Calculated properties

[LAK on r²SCAN geometries] In-Zn-O in the amorphous phase (In:Zn at. ratio 2:1), In atom (bonded to 5 O and 1 H; to 5 O without the defect; 1.93 Å from the defect) at an O vacancy with one H 2.5 Å away (charge -1; as H on metal; the missing O was bonded to 4 In; the metals nearest to the vacant site are In at 1.6 Å, In at 1.9 Å, In at 2.4 Å, In at 2.6 Å and Zn at 3.6 Å) (remark: such values missed their lab check, which had only other elements; a learned potential made the glass; it may ionize in a larger cell; metals trap two of the electrons, and in HSE06 such forms are almost never as stable as charge +1): ¹¹⁵In quadrupolar coupling constant C_Q = 197 MHz
[HSE06 on r²SCAN geometries] low-density a-InGaZnO4 (ρ = 5.24 g/cm³), In atom (with a share of the trapped electrons; neighbours O at 2.10, 2.25, 2.26 and 2.30 Å; nearest metal In at 2.74 Å; 1.98 Å from the defect) at an O vacancy with one H 3.9 Å away (charge -1; as H on metal; the missing O was bonded to 2 In and 1 Ga; the metals nearest to the vacant site are In at 1.6 Å, In at 2.0 Å, In at 2.9 Å, In at 3.5 Å and Ga at 3.5 Å) (remark: such values missed their lab check, which had only other elements; a learned potential made the glass; metals trap two of the electrons, and in HSE06 such forms are almost never as stable as charge +1): ¹¹⁵In quadrupolar coupling constant C_Q = -401 MHz, electric field gradient asymmetry parameter = 0.33
[HSE06 on r²SCAN geometries] In-Zn-O in the amorphous phase (In:Zn at. ratio 1:1), In atom (bonded to 6 O; to 5 O without the defect; 3.77 Å from the defect) at an O vacancy (charge +2; the missing O was bonded to 3 In and 1 Zn; nearest metals In at 2.0 Å, Zn at 2.2 Å, In at 2.4 Å, In at 2.5 Å and In at 3.5 Å) (remark: such values missed their lab check, which had only other elements; a learned potential made the glass): ¹¹⁵In quadrupolar coupling constant C_Q = 204 MHz
[r2SCAN] a-InGaZnO (In:Ga:Zn = 10:1:1), In atom (bonded to 5 O at 2.06 to 2.29 Å), quenched structure 5, no defects (remark: such values missed their lab check, which had only other elements; a learned potential made the glass): ¹¹⁵In quadrupolar coupling constant C_Q = 241 MHz, electric field gradient asymmetry parameter = 0.87
[r2SCAN] amorphous In-Ga-Zn oxide (In:Ga:Zn = 2:3:1), In atom (bonded to 5 O; to 4 O without the defect; 2.58 Å from the defect) at an O vacancy holding two H (charge +2; as one H on metal and a hydroxyl; the missing O was bonded to 1 In and 2 Ga; nearest metals Ga at 1.9 Å, In at 1.9 Å, Ga at 3.1 Å, Ga at 3.2 Å and Ga at 3.6 Å) (remark: such values missed their lab check, which had only other elements; a learned potential made the glass; includes a lasting rearrangement of the glass): ¹¹⁵In quadrupolar coupling constant C_Q = -224 MHz, electric field gradient asymmetry parameter = 0.53
[HSE06 on r²SCAN geometries] In-Zn-O in the amorphous phase (In:Zn at. ratio 1:2), In atom (bonded to 5 O at 2.07 to 2.51 Å), quenched structure 6, no defects (remark: such values missed their lab check, which had only other elements; a learned potential made the glass): ¹¹⁵In quadrupolar coupling constant C_Q = -153 MHz
[r2SCAN] a-InGaZnO (In:Ga:Zn = 3:1:1), In atom (bonded to 6 O; to 5 O without the defect; 2.45 Å from the defect) at interstitial H (charge -1; as a hydroxyl; nearest metals Zn at 2.3 Å, In at 2.4 Å, In at 2.5 Å, In at 3.0 Å and In at 3.2 Å) (remark: such values missed their lab check, which had only other elements; a learned potential made the glass; it may ionize in a larger cell; metals trap two of the electrons, and in HSE06 such forms are almost never as stable as charge +1): ¹¹⁵In quadrupolar coupling constant C_Q = -235 MHz, electric field gradient asymmetry parameter = 0.76
[r2SCAN] amorphous In-Ga-Zn oxide (In:Ga:Zn = 3:2:1), In atom (bonded to 6 O at 2.10 to 2.63 Å), defect-free, quenched sample 3 (remark: such values missed their lab check, which had only other elements; a learned potential made the glass): ¹¹⁵In quadrupolar coupling constant C_Q = 265 MHz, electric field gradient asymmetry parameter = 0.23
[HSE06 on r²SCAN geometries] a-InGaZnO (In:Ga:Zn = 4:1:1), In atom (bonded to 6 O; to 5 O without the defect; 2.50 Å from the defect) at interstitial H (charge +1; as a hydroxyl; nearest metals In at 2.5 Å, In at 2.6 Å, In at 2.6 Å, In at 2.7 Å and Ga at 2.8 Å) (remark: such values missed their lab check, which had only other elements; a learned potential made the glass): ¹¹⁵In quadrupolar coupling constant C_Q = -332 MHz
[r2SCAN] In-Zn-O in the amorphous phase (In:Zn at. ratio 5:1), In atom (bonded to 6 O; 3.86 Å from the defect) at interstitial H (charge -1; as H on metal; nearest metals In at 1.8 Å, Zn at 1.9 Å, In at 2.8 Å, Zn at 2.9 Å and In at 2.9 Å) (remark: such values missed their lab check, which had only other elements; a learned potential made the glass; usually not the lowest form at this charge): ¹¹⁵In quadrupolar coupling constant C_Q = -228 MHz, electric field gradient asymmetry parameter = 0.87
[LAK on r²SCAN geometries] In-Ga-O in the amorphous phase (In:Ga at. ratio 1:1), In atom (bonded to 5 O; to 6 O without the defect; 2.25 Å from the defect) at an O vacancy (charge 0; the missing O was bonded to 3 In and 1 Ga; nearest metals In at 1.7 Å, Ga at 1.8 Å, In at 2.2 Å, In at 2.6 Å and Ga at 3.0 Å) (remark: such values missed their lab check, which had only other elements; a learned potential made the glass; the sign means little, as η is near 1): ¹¹⁵In quadrupolar coupling constant C_Q = -226 MHz
[r2SCAN] In-Ga-O in the amorphous phase (In:Ga at. ratio 3:1), In atom (bonded to 4 O and 1 H; to 5 O without the defect; 1.91 Å from the defect) at an O vacancy holding one H (charge +1; as H on metal; the missing O was bonded to 3 In and 1 Ga; nearest metals In at 2.0 Å, In at 2.1 Å, Ga at 2.1 Å, In at 2.7 Å and Ga at 3.7 Å) (remark: such values missed their lab check, which had only other elements; a learned potential made the glass): ¹¹⁵In quadrupolar coupling constant C_Q = 133 MHz, electric field gradient asymmetry parameter = 0.81
[HSE06 on r²SCAN geometries] a-InGaZnO (In:Ga:Zn = 5:1:3), In atom (bonded to 6 O at 2.12 to 2.31 Å), quenched structure 6, no defects (remark: such values missed their lab check, which had only other elements; a learned potential made the glass; the sign means little, as η is near 1): ¹¹⁵In quadrupolar coupling constant C_Q = 191 MHz
[r2SCAN] amorphous In-Ga oxide (In:Ga = 2:1), In atom (bonded to 5 O; 3.19 Å from the defect) at an O vacancy with one H 4.1 Å away (charge -1; as H on metal; the missing O was bonded to 1 In and 2 Ga; the metals nearest to the vacant site are In at 1.6 Å, In at 1.6 Å, In at 2.9 Å, In at 3.2 Å and Ga at 3.5 Å) (remark: such values missed their lab check, which had only other elements; a learned potential made the glass; metals trap two of the electrons, and in HSE06 such forms are almost never as stable as charge +1): ¹¹⁵In quadrupolar coupling constant C_Q = 194 MHz, electric field gradient asymmetry parameter = 0.76
[LAK on r²SCAN geometries] In-Zn-O in the amorphous phase (In:Zn at. ratio 1:3), In atom (bonded to 6 O; 3.37 Å from the defect) at interstitial H (charge +1; as a hydroxyl; nearest metals Zn at 2.2 Å, Zn at 2.3 Å, Zn at 2.5 Å, Zn at 2.7 Å and Zn at 2.7 Å) (remark: such values missed their lab check, which had only other elements; a learned potential made the glass): ¹¹⁵In quadrupolar coupling constant C_Q = -77 MHz
[HSE06 on r²SCAN geometries] a-In2O3, In atom (bonded to 6 O; 2.92 Å from the defect) at an O vacancy holding two H (charge 0; as two H on metals; the missing O was bonded to 4 In; nearest metals In at 2.0 Å, In at 2.2 Å, In at 2.3 Å, In at 2.4 Å and In at 3.3 Å) (remark: such values missed their lab check, which had only other elements; a learned potential made the glass): ¹¹⁵In quadrupolar coupling constant C_Q = 210 MHz
[HSE06 on r²SCAN geometries] a-InGaZnO (In:Ga:Zn = 2:1:3), In atom (bonded to 6 O; 3.89 Å from the defect) at interstitial H (charge +1; as a hydroxyl; nearest metals Zn at 2.5 Å, Zn at 2.5 Å, Zn at 2.6 Å, In at 2.7 Å and In at 3.2 Å) (remark: such values missed their lab check, which had only other elements; a learned potential made the glass; includes a lasting rearrangement of the glass): ¹¹⁵In quadrupolar coupling constant C_Q = 179 MHz
[HSE06 on r²SCAN geometries] a-InGaZnO (In:Ga:Zn = 2:1:1), In atom (bonded to 6 O at 2.15 to 2.35 Å), quenched structure 8, no defects (remark: such values missed their lab check, which had only other elements; a learned potential made the glass): ¹¹⁵In quadrupolar coupling constant C_Q = -143 MHz
[LAK on r²SCAN geometries] a-InGaZnO (In:Ga:Zn = 5:1:6), In atom (bonded to 5 O; 3.55 Å from the defect) at interstitial H (charge -1; as H on metal; nearest metals Zn at 1.6 Å, Zn at 1.7 Å, In at 3.1 Å, In at 3.4 Å and Zn at 3.4 Å) (remark: such values missed their lab check, which had only other elements; a learned potential made the glass; usually not the lowest form at this charge; includes a lasting rearrangement of the glass): ¹¹⁵In quadrupolar coupling constant C_Q = -208 MHz
[HSE06 on r²SCAN geometries] In-Ga-O in the amorphous phase (In:Ga at. ratio 1:2), In atom (with a share of the trapped electrons; neighbours O at 2.12, 2.19 and 2.28 Å; H at 2.18 Å; nearest metal In at 2.87 Å; 2.06 Å from the defect) at an O vacancy holding one H (charge -1; as H on metal; the missing O was bonded to 1 In and 2 Ga; nearest metals Ga at 1.8 Å, In at 2.1 Å, Ga at 2.4 Å, In at 3.0 Å and Ga at 3.6 Å) (remark: such values missed their lab check, which had only other elements; a learned potential made the glass; it may ionize in a larger cell; metals trap two of the electrons, and in HSE06 such forms are almost never as stable as charge +1): ¹¹⁵In quadrupolar coupling constant C_Q = -346 MHz, electric field gradient asymmetry parameter = 0.35
[LAK on r²SCAN geometries] amorphous In-Ga oxide (In:Ga = 1:5), In atom (bonded to 5 O; 3.01 Å from the defect) at interstitial H (charge -1; as a hydroxyl; nearest metals Ga at 2.6 Å, Ga at 2.6 Å, Ga at 2.7 Å, Ga at 2.8 Å and Ga at 3.0 Å) (remark: such values missed their lab check, which had only other elements; a learned potential made the glass; metals trap two of the electrons, and in HSE06 such forms are almost never as stable as charge +1; includes a lasting rearrangement of the glass): ¹¹⁵In quadrupolar coupling constant C_Q = -103 MHz
[HSE06 on r²SCAN geometries] a-InGaZnO (In:Ga:Zn = 1:2:1), In atom (bonded to 6 O; 3.76 Å from the defect) at an O vacancy with one H 3.9 Å away (charge -1; as H on metal; the missing O was bonded to 2 Ga and 1 Zn; the metals nearest to the vacant site are Ga at 1.3 Å, Ga at 2.1 Å, In at 2.1 Å, Ga at 3.3 Å and Ga at 3.4 Å) (remark: such values missed their lab check, which had only other elements; a learned potential made the glass; metals trap two of the electrons, and in HSE06 such forms are almost never as stable as charge +1): ¹¹⁵In quadrupolar coupling constant C_Q = 235 MHz